Compound, Space group, System, Theory, Calculated energy gap [eV]
Hf₃Zr₆Ti₃Fe₂Se₄, "P31m, trigonal", at 3 GPa, HSE12+SOC, 0.00